First-principles data

Compound  Symmetry  Theory  Result
Y5Ir4Sn  P4/mmm  r²SCAN  ρλ product along the least favorable axis 26.1 ×10⁻¹⁶ Ω m²; transport spin polarization Pt -6 %
LaSe₂F  P1̄  r²SCAN  stiffness coefficient c11 101 GPa; stiffness coefficient c12 27.2 GPa; stiffness coefficient c13 33.3 GPa; stiffness coefficient c22 83.2 GPa; stiffness coefficient c23 10.5 GPa; stiffness coefficient c33 127 GPa
MgSb₂Te₄  R3̄m  r2SCAN+rVV10  centre of gravity of the occupied Te 5p states with respect to the top of the valence band -2.82 eV
C15H8F2O  Pmn21  r2SCAN+rVV10  formation enthalpy -0.1 eV/atom
YbHf2Ir3  P4/mmm  r²SCAN  Drude plasma frequency 3.12 eV; rms band velocity at the Fermi level 2.96 ×10⁵ m/s; ρ·λ 19.7 ×10⁻¹⁶ Ω m²; smallest intraband plasma frequency 2.21 eV; maximum plasma energy ħω_p 3.49 eV; resistivity–mean free path product along the best axis 16.1 ×10⁻¹⁶ Ω m²
GdRu2SiC  Cmcm  r²SCAN  K0 193 GPa
NiPd2Pt2  R-3m  r²SCAN  unscreened Drude plasma energy 6.59 eV; unscreened plasma energy (minimum over polarisation directions) 4.08 eV; plasmonic quality factor −ε1/ε2 at 633 nm 0.78; opaque-surface solar absorptance α_sol 26 %; daylight transmittance of a 10 nm film 21 %; energy width ΔE of the hyperbolic window 0.00 eV
Fr₃TeSe  P6̄  r2SCAN+rVV10  mean Bader atomic volume of francium 47.5 Å^3; mean Bader atomic volume of tellurium 63.7 Å^3; mean Bader atomic volume of selenium 39.5 Å^3